Calculations on the (10-11) surface of Mg2In (P-62m) with r²SCAN yield a surface energy of 0.61 J m⁻².

Calculations on Hf2ZrB2C2 (R3m, rhombohedral) (spin-orbit: if heavy) with the Boltzmann equation for a metal (r2SCAN, scaled by Ziman's formula, with PBEsol's spin-orbit correction) yield a phonon-limited resistivity at 77 K from the Ziman formula (r2SCAN, including any spin-orbit correction) of 1.01 uOhm cm.

With r²SCAN, we obtain for a CrTiNbO6(11-21) slab (P3, trigonal) (remark: may be polar) a surface energy of 1.37 J m⁻².

With r²SCAN, we obtain for a Ta3B4(0 1 0) slab (Immm, orthorhombic) a surface energy of 3.74 J m⁻².